First-principles data

CdScSbTe [R3m] was studied in HSE06, where its mean electron mass equals 0.50 electron masses. Within LDA, ordered GeS0.2Te0.8 [R-3m, rhombohedral] (remark: doubtful: the gap is so narrow that the bands may be inverted) is found to have a mean electron mass of 0.03 electron masses. Within PBEsol, Ra2NaO6Cl [Fm-3m, cubic] is found to have a mean electron mass of 0.43 electron masses. MgCd4Te5 [I-4m2] was studied in r2SCAN, where its mean electron mass equals 0.12 electron masses.